Simulation summary

SnNb2O6 (space group C2/c)
functional: a search for surface states (r²SCAN)
computed reach of empty surface states into the gap: 0.00 eV
computed reach of filled surface states into the gap: 0.00 eV
computed part of the gap that surface states fill: 0.00 eV

Al3CuP2Se2 (space group P-4m2, No. 115)
functional: a search for surface states (r²SCAN)
computed reach of empty surface states into the gap: 0.00 eV
computed reach of filled surface states into the gap: 0.00 eV
computed part of the gap that surface states fill: 0.00 eV

BaS3 (space group P-421m)
functional: a search for surface states (r²SCAN+rVV10)
remark: may differ on a face or cut of like energy
computed reach of empty surface states into the gap: 0.00 eV
computed reach of filled surface states into the gap: 0.10 eV
computed part of the gap that surface states fill: 0.10 eV

chalcopyrite MgSiAs2
functional: a search for surface states (r²SCAN)
remark: may differ on a face or cut of like energy
computed reach of empty surface states into the gap: 0.43 eV
computed reach of filled surface states into the gap: 0.00 eV
computed part of the gap that surface states fill: 0.43 eV

Zn2CaAs2 (space group P-3m1, No. 164)
functional: a search for surface states (r²SCAN)
remark: may differ on a face or cut of like energy
computed reach of empty surface states into the gap: 0.00 eV
computed reach of filled surface states into the gap: 0.00 eV
computed part of the gap that surface states fill: 0.00 eV

Ga8O18B4 (space group Cm, No. 8)
functional: a search for surface states (r²SCAN)
computed reach of empty surface states into the gap: 0.28 eV
computed reach of filled surface states into the gap: 0.12 eV
computed part of the gap that surface states fill: 0.39 eV

SrSiO3 (space group Pm-3m, No. 221)
functional: a search for surface states (r²SCAN)
computed reach of empty surface states into the gap: 0.00 eV
computed reach of filled surface states into the gap: 0.17 eV
computed part of the gap that surface states fill: 0.17 eV

TiLaO2N (space group I212121, No. 24)
functional: a search for surface states (r²SCAN)
remark: may differ on a face or cut of like energy
computed reach of empty surface states into the gap: 0.00 eV
computed reach of filled surface states into the gap: 0.05 eV
computed part of the gap that surface states fill: 0.05 eV

wurtz-stannite HgCu2SiSe4
functional: a search for surface states (r²SCAN)
remark: may differ on a face or cut of like energy; a narrow gap among heavy atoms, without spin-orbit coupling
computed reach of empty surface states into the gap: 0.00 eV
computed reach of filled surface states into the gap: 0.00 eV
computed part of the gap that surface states fill: 0.00 eV

SnGa2Te (space group I-42d, No. 122)
functional: a search for surface states (r²SCAN)
remark: may differ on a face or cut of like energy; a narrow gap among heavy atoms, without spin-orbit coupling
computed reach of empty surface states into the gap: 0.00 eV
computed reach of filled surface states into the gap: 0.00 eV
computed part of the gap that surface states fill: 0.00 eV

BeHg3Se4 (space group I-42m, No. 121)
functional: a search for surface states (r²SCAN)
remark: may differ on a face or cut of like energy
computed reach of empty surface states into the gap: 0.00 eV
computed reach of filled surface states into the gap: 0.00 eV
computed part of the gap that surface states fill: 0.00 eV

SnCd2SiP4 (space group I-4, No. 82)
functional: a search for surface states (r²SCAN)
remark: may differ on a face or cut of like energy
computed reach of empty surface states into the gap: 0.48 eV
computed reach of filled surface states into the gap: 0.00 eV
computed part of the gap that surface states fill: 0.48 eV